Simulation summary

r2SCAN+rVV10 run on antipolar orthorhombic (Pbca) HfO2 with Nd on 6.25% of the cation sites and compensating vacancies on 1.56% of the O sites, clamped to the polar phase's (001) plane at -2% biaxial strain, in its own lowest orientation, one quasi-random Hf30Nd2O63 cell finished: mean atomic charge of Nd from Bader analysis = 2.20 e, mean atomic charge of Hf from Bader analysis = 2.72 e, mean atomic charge of O from Bader analysis = -1.37 e